First-principles data

crystal & space group & case & functional & remark & result \\
\hline
Ho2Mn2C3 & C2/m & - & r2SCAN+DMFT at 600 K with a fixed double counting, paramagnetic, with an assumed rate for phonons & with mostly assumed scattering & resistivity at 600 K by DMFT 104 μΩ cm; Seebeck coefficient at 600 K by DMFT -2.4 μV/K \\
MnFe5 & Cmmm & double counting: fixed, bands: r2scan, kelvin: 600 & r2SCAN+DMFT at 600 K with a fixed double counting, paramagnetic, with an assumed rate for phonons & - & resistivity at 600 K by DMFT 80 μΩ cm; paramagnet's Seebeck coefficient at 600 K by DMFT -1 μV/K \\
DyRu2B & Pnma, no. 62 & - & r2SCAN+DMFT at 600 K with a fixed double counting, paramagnetic, with an assumed rate for phonons & with mostly assumed scattering & resistivity at 600 K by DMFT 129 μΩ cm; Seebeck coefficient at 600 K by DMFT -2 μV/K \\
Bi$_2$Fe & I4/mcm, tetragonal & - & r2SCAN+DMFT at 600 K with a fixed double counting, paramagnetic, with an assumed rate for phonons & - & resistivity at 600 K by DMFT 121 μΩ cm; Seebeck coefficient at 600 K by DMFT -1.7 μV/K \\
Pt$_4$Fe$_5$ & I4/mmm, tetragonal & - & r2SCAN+DMFT at 600 K with a fixed double counting, paramagnetic, with an assumed rate for phonons & - & resistivity at 600 K by DMFT 75 μΩ cm; Seebeck coefficient at 600 K by DMFT -4.7 μV/K \\
Ga$_6$Fe$_6$Y & Immm, orthorhombic & - & r2SCAN+DMFT at 600 K with a fixed double counting, paramagnetic, with an assumed rate for phonons & - & resistivity at 600 K by DMFT 146 μΩ cm; Seebeck coefficient at 600 K by DMFT -5.2 μV/K \\
FeCo4Ni8 & C2/m & - & r2SCAN+DMFT at 600 K with a fixed double counting, paramagnetic, with an assumed rate for phonons & - & resistivity at 600 K by DMFT 48.5 μΩ cm; paramagnet's Seebeck coefficient at 600 K by DMFT 11 μV/K \\
MnSrSb$_2$ & P4/nmm, tetragonal & - & r2SCAN+DMFT at 600 K with a fixed double counting, paramagnetic, with an assumed rate for phonons & with mostly assumed scattering & resistivity at 600 K by DMFT 42 μΩ cm \\
BeFe$_2$ & I4/mcm, tetragonal & - & r2SCAN+DMFT at 600 K with a fixed double counting, paramagnetic, with an assumed rate for phonons & - & resistivity at 600 K by DMFT 91 μΩ cm \\
IrFe$_7$ & Im$\bar{3}$m, cubic & - & r2SCAN+DMFT at 600 K with a fixed double counting, paramagnetic, with an assumed rate for phonons & - & resistivity at 600 K by DMFT 69 μΩ cm; paramagnet's Seebeck coefficient at 600 K by DMFT 3 μV/K \\
Ir$_2$SrO$_6$ & P$\bar{3}$1m, trigonal & - & r2SCAN+DMFT at 600 K, paramagnetic, with an assumed rate for phonons & with mostly assumed scattering & resistivity at 600 K by DMFT 324 μΩ cm; Seebeck coefficient at 600 K by DMFT -16.9 μV/K \\
Th6Mn23-type Fe$_{23}$Lu$_6$ & Fm$\bar{3}$m, cubic & - & r2SCAN+DMFT at 600 K with a fixed double counting, paramagnetic, with an assumed rate for phonons & - & resistivity at 600 K by DMFT 126 μΩ cm; paramagnet's Seebeck coefficient at 600 K by DMFT -13 μV/K \\
MgCoZn & Imma & - & r2SCAN+DMFT at 600 K with a fixed double counting, paramagnetic, with an assumed rate for phonons & with mostly assumed scattering & resistivity at 600 K by DMFT 54.9 μΩ cm \\
Fe$_{17}$Tc$_{12}$ & I$\bar{4}$3m, cubic & - & r2SCAN+DMFT at 600 K with a fixed double counting, paramagnetic, with an assumed rate for phonons & - & resistivity at 600 K by DMFT 105 μΩ cm; Seebeck coefficient at 600 K by DMFT 1.7 μV/K \\
Fe7Ni5 & Cmmm & - & r2SCAN+DMFT at 600 K with a fixed double counting, paramagnetic, with an assumed rate for phonons & - & resistivity at 600 K by DMFT 81 μΩ cm; Seebeck coefficient at 600 K by DMFT 2.5 μV/K \\
FeSc$_3$C$_4$ & Immm, orthorhombic & - & r2SCAN+DMFT at 600 K with a fixed double counting, paramagnetic, with an assumed rate for phonons & with mostly assumed scattering & resistivity at 600 K by DMFT 79 μΩ cm; Seebeck coefficient at 600 K by DMFT -15.9 μV/K \\
AlFe$_3$Mn$_4$ & Immm, orthorhombic & - & r2SCAN+DMFT at 600 K with a fixed double counting, paramagnetic, with an assumed rate for phonons & - & resistivity at 600 K by DMFT 112 μΩ cm; Seebeck coefficient at 600 K by DMFT -1.6 μV/K \\
MnZrSi$_2$ & Immm, orthorhombic & - & r2SCAN+DMFT at 600 K with a fixed double counting, paramagnetic, with an assumed rate for phonons & - & resistivity at 600 K by DMFT 148 μΩ cm; Seebeck coefficient at 600 K by DMFT -1.4 μV/K \\
Ni$_2$Mn & I4$_1$/amd, tetragonal & - & r2SCAN+DMFT at 600 K with a fixed double counting, paramagnetic, with an assumed rate for phonons & - & resistivity at 600 K by DMFT 101 μΩ cm; paramagnet's Seebeck coefficient at 600 K by DMFT 22 μV/K \\
Co$_4$Fe$_3$Si & I4/mmm, tetragonal & - & r2SCAN+DMFT at 600 K with a fixed double counting, paramagnetic, with an assumed rate for phonons & - & resistivity at 600 K by DMFT 138 μΩ cm; Seebeck coefficient at 600 K by DMFT -19.9 μV/K \\
NiMn$_3$Zr$_2$ & P6$_3$/mmc, hexagonal & double counting: fixed, bands: r2scan, kelvin: 600 & r2SCAN+DMFT at 600 K with a fixed double counting, paramagnetic, with an assumed rate for phonons & - & resistivity at 600 K by DMFT 113 μΩ cm \\
Mn$_2$Cu$_3$Ca$_4$O$_4$S$_4$ & Ibam, orthorhombic & - & PBEsol+DMFT at 600 K, paramagnetic, with an assumed rate for phonons & - & resistivity at 600 K by DMFT 1948 μΩ cm; Seebeck coefficient at 600 K by DMFT -1.8 μV/K \\
Al$_3$Fe$_{14}$Dy$_2$ & R$\bar{3}$m, rhombohedral & - & r2SCAN+DMFT at 600 K with a fixed double counting, paramagnetic, with an assumed rate for phonons & - & resistivity at 600 K by DMFT 139 μΩ cm \\
Fe3Al & Fm-3m & - & r2SCAN+DMFT at 600 K with a fixed double counting, paramagnetic, with an assumed rate for phonons & - & resistivity at 600 K by DMFT 201 μΩ cm; paramagnet's Seebeck coefficient at 600 K by DMFT -26 μV/K \\
GaFe$_4$Mn & P$\bar{1}$, triclinic & - & r2SCAN+DMFT at 600 K with a fixed double counting, paramagnetic, with an assumed rate for phonons & - & resistivity at 600 K by DMFT 134 μΩ cm; Seebeck coefficient at 600 K by DMFT -6.1 μV/K \\
CoFeSi & Pnma, orthorhombic & - & r2SCAN+DMFT at 600 K with a fixed double counting, paramagnetic, with an assumed rate for phonons & - & resistivity at 600 K by DMFT 112 μΩ cm \\
Pd$_4$Fe$_5$ & I4/mmm, tetragonal & - & r2SCAN+DMFT at 600 K with a fixed double counting, paramagnetic, with an assumed rate for phonons & - & resistivity at 600 K by DMFT 104 μΩ cm; paramagnet's Seebeck coefficient at 600 K by DMFT -6 μV/K \\
TmMn6Ge6 & P6/mmm & - & r2SCAN+DMFT at 600 K with a fixed double counting, paramagnetic, with an assumed rate for phonons & - & resistivity at 600 K by DMFT 173 μΩ cm; paramagnet's Seebeck coefficient at 600 K by DMFT -3 μV/K \\
Fe$_5$Ge & P$\bar{3}$m1, trigonal & - & r2SCAN+DMFT at 600 K with a fixed double counting, paramagnetic, with an assumed rate for phonons & - & resistivity at 600 K by DMFT 138 μΩ cm; paramagnet's Seebeck coefficient at 600 K by DMFT -1 μV/K \\
SnCoMn$_2$ & Imm2, orthorhombic & - & r2SCAN+DMFT at 600 K with a fixed double counting, paramagnetic, with an assumed rate for phonons & - & resistivity at 600 K by DMFT 198 μΩ cm; paramagnet's Seebeck coefficient at 600 K by DMFT 1 μV/K \\
Fe3GaGe2 & P6/mmm & - & r2SCAN+DMFT at 600 K with a fixed double counting, paramagnetic, with an assumed rate for phonons & - & resistivity at 600 K by DMFT 116 μΩ cm \\
Ti3Mn & Immm & - & r2SCAN+DMFT at 600 K with a fixed double counting, paramagnetic, with an assumed rate for phonons & with mostly assumed scattering & resistivity at 600 K by DMFT 51 μΩ cm; Seebeck coefficient at 600 K by DMFT 11.9 μV/K \\